Simulation summary

compound & system & theory & r(Sc–Br) of the scissile bond [Å] & Sc–Br Mayer BO (bond cleaved in the reaction) & r(Zn–C) of the scissile bond [Å] & Zn–C Mayer BO (bond cleaved in the reaction) & Sc-C bond distance (bond that forms during the reaction) [Å] & Mayer bond order (MBO) of the Sc–C bond created during the reaction \\
\hline
the reactant complex of the gas-phase ligand exchange Sc(C2H5)2Br + Zn(C2H5)2 → Sc(C2H5)3 + Zn(C2H5)Br & singlet & ωB97X-D3(BJ) & 2.52 & 0.87 & 2.26 & 0.39 & 2.23 & 0.68 \\